{"formula": "AgCrSnS3", "sg": "Cmcm", "xc": "r²SCAN", "magnetic moment per atom [Bohr magnetons per atom]": 0.00}
{"formula": "La5Mg3", "sg": "P4/mmm", "xc": "r²SCAN", "real part of the dielectric constant at a wavelength of 633 nm": -9.3, "Im(ε) at 633 nm": 22}
{"formula": "ScCuGa2", "sg": "Cmcm", "xc": "r²SCAN", "ρλ figure of merit along the worst transport axis [×10⁻¹⁶ Ω m²]": 35.2}
{"formula": "La2Rh5Ga2Sn", "sg": "P4/mbm", "xc": "r²SCAN", "per-atom electron population of the occupied Sn(5p) states": 2.7, "tin 5p band centre (filled states only, Fermi level at zero) [eV]": -3.16}
{"formula": "Ba2YTe3", "sg": "C2/m", "xc": "r2SCAN+rVV10", "K_0 [GPa]": 42}
{"formula": "Ni3Pd2AuSe8", "sg": "R3m", "xc": "r²SCAN", "per-atom electron population of the occupied Ni(3d) states": 8.6, "nickel 3d band centre (filled states only, Fermi level at zero) [eV]": -2.74, "per-atom electron population of the occupied Pd(4d) states": 8.9, "palladium 4d band centre (filled states only, Fermi level at zero) [eV]": -3.45, "per-atom electron population of the occupied Au(5d) states": 9.5, "gold 5d band centre (filled states only, Fermi level at zero) [eV]": -4.46}
{"formula": "Fr2AgBr5", "sg": "I4mm", "xc": "r2SCAN+rVV10", "m_h (∥ ab) [m_e]": 2.3, "effective hole mass along the crystallographic c axis [m_e]": 1.9}
{"formula": "C12H8FeN10", "sg": "C2/m", "xc": "r2SCAN+rVV10 shifted to the HSE06 gap", "threshold energy for direct absorption of 1 per micrometer [eV]": 3.03, "calculated absorption edge offset above E_g [eV]": 0.13, "threshold energy for direct absorption of 10 per micrometer [eV]": 3.09, "absorption coefficient at 589 nm from direct transitions [per μm]": 0.00, "maximum theoretical PV efficiency for a 0.5-micrometer-thick absorber (direct absorption only) [%]": 4.2}